Computed values

LDA run on trigonal PbNaCsF6 (P312), indium atom occupying a lead lattice site, 16.7% In finished: M_tot per cell = 1 μB, highest spin magnetic moment among all atomic sites = 0.149 μB
HSE06 run on CdGaNO (Pca21), (010) surface, 13.8 Å film finished: E_vac − E_VBM = 5.4 eV